tetragonal InGa<sub>4</sub>P<sub>5</sub> (I-4m2)
functional: PET-OMAD-S+D3(BJ) (machine-learned potential)
remark: without LO-TO splitting
top zone-centre optical mode: 378 cm^-1

orthorhombic FeSbO<sub>4</sub> (F222)
functional: hybrid DFT (HSE06)
theoretical E<sub>g</sub>: 4.0 eV

Zn2GeSiN4 (Pc), +3% biaxial strain in the (010) plane
functional: DFT (PBEsol)
first-shell Zn bond distance (max.): 2.096 angstrom
strain perpendicular to the (010) plane: -1.820 %

tetragonal Al<sub>4</sub>SbAs<sub>2</sub>P (P-42m)
functional: PET-OMat-S (machine-learned potential)
lowest zone-center optical phonon frequency (negative if imaginary): 80.63 cm^-1

CuAu-I GaAlAs<sub>2</sub>, biaxially strained by -1.5% in the (001) plane
functional: DFT (PBE)
unit-cell parameter a: 4.001 angstrom
lattice constant c: 5.809 angstrom
mass per unit volume: 4.402 g cm⁻³
mean nearest-neighbour distance: 2.470 angstrom
minimum first-shell distance around As: 2.468 angstrom
first-shell As bond distance (max.): 2.477 angstrom

tetragonal V<sub>4</sub>Zn<sub>5</sub> (I4/mmm)
functional: rVV10
theoretical E<sub>g</sub>: 0.0 eV

Ta2V3CN4 (P3m1), on the lattice of Ta2Nb3CN4
functional: DFT (r2SCAN)
density of states within about 0.2 eV of the Fermi energy: 0.421 states/eV per atom

η-Cu<sub>2</sub>In (P6<sub>3</sub>/mmc)
functional: DFT (PBE)
density of states within about 0.2 eV of the Fermi energy: 0.200 states/eV per atom

hexagonal Rb<sub>3</sub>Sb (P6<sub>3</sub>/mmc), biaxially strained by -2.4% in the (0001) plane
functional: DFT (PBEsol)
strain energy per atom: 5.590 meV/atom
average in-plane stress (tensile positive): -0.803 GPa

tetragonal CdPbO<sub>2</sub> (P4mm)
functional: r2SCAN+rVV10
remark: doubtful: it includes the strain energy of another functional's geometry
ΔE<sub>f</sub>: -1.1 eV per atom

monoclinic In<sub>3</sub>GaSbAs<sub>3</sub> (Pm), biaxially strained by -0.75% in the (001) plane
functional: WC
strain energy per atom: 1.258 meV/atom
average in-plane stress (tensile positive): -0.785 GPa

rhombohedral MgGeN<sub>2</sub> (R-3m), +1.6% uniaxial deformation along [0001], cell otherwise fixed
functional: DFT (PBE)
mean nearest-neighbour distance: 2.107 angstrom
minimum first-shell distance around N: 2.066 angstrom
first-shell N bond distance (max.): 2.232 angstrom

rhombohedral Nd<sub>2</sub>AlGaO<sub>6</sub> (R-3), P = 15 GPa
functional: DFT (PBE)
unit-cell parameter a: 5.331 angstrom
lattice constant c: 12.80 angstrom
mass per unit volume: 7.608 g cm⁻³
mean nearest-neighbour distance: 1.965 angstrom
mean Nd-site bond distance (CN = 3): 2.335 angstrom

hexagonal close-packed Lu, -2.25% strain applied along the [0001] axis
functional: DFT (r2SCAN)
remark: doubtful: the pseudopotential, basis or grid may have caused an error
lowest zone-center optical phonon frequency (negative if imaginary): 74.88 cm^-1

CoPt2NiSi2 (R3m), at 20 GPa
functional: rev-vdW-DF2
mean atomic volume: 13 Å^3/atom

hexagonal Ti<sub>4</sub>ZnGeC<sub>2</sub> (P-6m2), biaxially strained by +1% in the (10-10) plane
functional: DFT (PBEsol)
theoretical E<sub>g</sub>: 0.0 eV

monoclinic GeSi<sub>2</sub>N<sub>4</sub> (Pm)
functional: DFT (PBEsol)
ΔE<sub>f</sub>: -0.9 eV per atom

trigonal TiCoAl (P3m1)
functional: DFT (PBE)
density of states within about 0.2 eV of the Fermi energy: 1.074 states/eV per atom
average v<sub>F</sub>: 1.432 10⁵ m/s
elastic stiffness coefficient c<sub>11</sub>: 160.1 GPa
elastic stiffness coefficient c<sub>12</sub>: 62.06 GPa
elastic stiffness coefficient c<sub>13</sub>: 96.07 GPa
elastic stiffness coefficient c<sub>33</sub>: 253.1 GPa

tetragonal HfZr<sub>2</sub>SiO<sub>8</sub> (I-42m)
functional: optB88-vdW
theoretical direct band gap: 4.441 eV

tetragonal MgAl<sub>4</sub> (I4/mmm)
functional: DFT (PBE)
mass per unit volume: 2.496 g cm⁻³
mean nearest-neighbour distance: 2.867 angstrom
unit-cell parameter a: 2.928 angstrom
lattice constant c: 20.52 angstrom
mean Mg-site bond distance (CN = 12): 2.980 angstrom

monoclinic Sc<sub>4</sub>InN<sub>5</sub> (C2/m), +2% strain applied along the [100] axis
functional: PET-OMat-S (machine-learned potential)
strain energy per atom: 4.887 meV/atom
stress along the uniaxial loading direction (positive for tension): 6.619 GPa

cubic MoRu<sub>2</sub>Al (Fm-3m), in the TaRu<sub>2</sub>Al lattice
functional: MACE-MPA-0 (machine-learned potential)
lowest zone-center optical phonon frequency (negative if imaginary): 66.10 cm^-1

tetragonal LaYAl<sub>2</sub>O<sub>6</sub> (I-42m), +1.6% uniaxial deformation along [100], cell otherwise fixed
functional: DFT (r2SCAN)
theoretical E<sub>g</sub>: 4.2 eV

CrOsO5 (C2/c)
functional: DFT (r2SCAN)
highest spin moment of any atom: 1.680 Bohr magnetons